* 4H-carborundum, pair made of a C-on-Si antisite and a S-on-C substitution, 4H polytype, charge +1, spin 1/2, on the hexagonal site of C and the quasi-cubic site of Si, about Cs symmetry, nucleus: C with 1 C at 1.56 Å and 3 Si at 1.89 to 1.96 Å, 1.56 Å from the atom with the most spin, mean of 2 alike: r2SCAN on HSE06 geometries (remark: in a test radical the isotropic part was over 25% off the all-electron value) isotropic ¹³C hyperfine coupling a -13.7 MHz, axial ¹³C hyperfine coupling b (A∥ = a + 2b) 1.40 MHz